Simulation summary

compound & case & theory & remark & result \\
\hline
low-density amorphous structure of InGaZnO$_{4}$ at 4.75 grams per cubic centimetre & O atom (bonded to 2 In and 1 Ga; 2.83 Å from the defect) at an O vacancy holding one H (charge +1; as H on metal; the missing O was bonded to 2 Ga and 1 Zn; nearest metals Ga at 1.7 Å, Ga at 1.9 Å, Zn at 2.3 Å, Ga at 3.6 Å and In at 3.8 Å) & r²SCAN & such values missed their lab check; a learned potential made the glass & quadrupole coupling C_Q of ¹⁷O 5.22 MHz; field-gradient asymmetry η 0.65 \\
amorphous In-Ga-Zn oxide (In:Ga:Zn = 1:1:2) & O atom (bonded to 1 In, 1 Ga and 2 Zn at 1.94 to 2.18 Å), defect-free, quenched sample 3 & r²SCAN with semicore states & such values missed their lab check; a learned potential made the glass & quadrupole coupling C_Q of ¹⁷O 0.95 MHz \\